Simulation summary

With PBEsol on r²SCAN geometries, we obtain for substitutional Pt on the Mo site at the maximum of the generalized stacking fault energy (GSFE) curve for 1/2[1-11] slip on the (110) plane in Mo (Im-3m) (remark: not checked against measurements) a segregation energy at the site closest to the fault plane (negative = bound) of -0.951 eV. Calculations on the N-decorated interface (7.8 N/nm²) between two B20 CoSi(001) crystals (sequence from the lowest layer up, close-packed atomic rows parallel to each other) with DFT-r2SCAN (remark: an idealized interface; a lower structure may exist) yield a Bader charge transfer per unit area, N (positive when the N donates electrons) of -16.4 e/nm². Calculations on the gas-phase reaction Ta(NtBu)(NEt2)3 + NH3 → Ta(NtBu)(NH2)(NEt2)2 + HNEt2 with ωB97M(2)//PBE0-D3(BJ) (remark: not checked against measurements) yield a ΔH_298K for the reaction of 10.2 kJ/mol. Calculations on interstitial N in monoclinic HfO2 (P21/c) (net spin 1 μB at charge 0 and 0 μB at charge -1) with DD-r²SCAN + one-dimensional multiphonon theory with HSE06 coupling (remark: such values missed their lab check badly, and real capture can be far faster) yield a σn(T = 300 K) for direct multiphonon capture of an electron at a defect of charge 0 of 3.8e-21 cm².